Task: estimate the r²SCAN + SOC result for p-type conduction in Mo2ZrO8 (P-3m1).
Answer: thermoelectric power (TEP) at 300 K with doping of 1e+18 per cubic centimetre 779 μV/K, thermoelectric power (TEP) at 300 K with doping of 1e+19 per cubic centimetre 581 μV/K, thermoelectric power (TEP) at 300 K with doping of 1e+20 per cubic centimetre 383 μV/K and thermoelectric power (TEP) at 300 K with doping of 1e+21 per cubic centimetre 190 μV/K

Task: estimate the r2SCAN result for MoO2-type TcO2.
Answer: formation energy -1.67 eV per atom
Experimentally, it has a formation enthalpy of -431 kJ/mol, or -1.49 eV/atom.

Task: estimate the HSE06 + SOC result for electrons in MgCrO4 (Cmcm).
Answer: thermoelectric power (TEP) at 900 K with doping of 1e+18 per cubic centimetre -818 μV/K, thermoelectric power (TEP) at 900 K with doping of 1e+19 per cubic centimetre -620 μV/K, thermoelectric power (TEP) at 900 K with doping of 1e+20 per cubic centimetre -422 μV/K and thermoelectric power (TEP) at 900 K with doping of 1e+21 per cubic centimetre -231 μV/K

Q: What does r2SCAN give for Zn2GeSe4 (I-4)?
A: The square of the largest thickness-shear coupling factor k is 0.3 %, the largest thin-film piezoelectric coefficient e31,f is 0.09 C m⁻² and the energy harvesting figure of merit in the optimum orientation is 0.1 GPa.

Q: What does r2SCAN give for ScGe (Cmcm)?
A: The thermal expansion coefficient along the a axis at 300 K is 7.0 ppm/°C, the coefficient of linear thermal expansion (CLTE) parallel to b at 300 K is 12.0 ppm/°C and the αc(300 K) is 15.2 ppm/°C.

Task: estimate the r2SCAN result for Ta2HfC3 (Immm).
Answer: temperature coefficient of resistivity at 300 K 0.42 % per K, ρ(77 K) 2.6 μΩ·cm, lowest 8 nm nanowire resistivity among the three axes at 300 K 24 μΩ·cm, electronic mean free path λ at T = 300 K weighted by contribution to the current 5.4 nm, transport relaxation time τtr (Drude model, 300 K) 5.8 fs and Wiedemann–Franz electronic thermal conductivity at 300 K 40 W/(m·K)

Q: What does r2SCAN give for Mg2SeO3F2 (Pnma)?
A: The centre of the most intense infrared absorption band is 750 cm⁻¹, the maximum IR mode intensity is 563 km/mol, the combined IR intensity of all vibrational modes is 3411 km/mol and the highest polar longitudinal optical phonon frequency is 866 cm⁻¹.

Q: What does r²SCAN+rVV10 give for Ca4Sb2Te (I-42d) (remark: without LO-TO splitting)?
A: The highest optical phonon frequency at Γ is 216 cm⁻¹.

Task: estimate the r2SCAN result for BiRb3O3 (P2_13) (remark: signs depend on the cell's orientation).
Answer: linear electrooptic coefficient r41 (ionic term) -0.13 pm/V

Q: What does r2SCAN give for Al4CdO7 (C2/c)?
A: The average on-site force constant of Cd is 140 N/m, the average on-site force constant of Al is 447 N/m and the average on-site force constant of O is 296 N/m.

Q: What does r2SCAN give for VAlMg2O6 (R3)?
A: The static εr is 20.8.

Q: What does r2SCAN give for Sc2Cu2Ge4O13 (P2_1/m) (at 600 K)?
A: The κL,a is 1.7 W/(m·K), the LTC along the b-axis is 1.9 W/(m·K) and the lattice thermal conductivity along the c axis is 2.7 W/(m·K).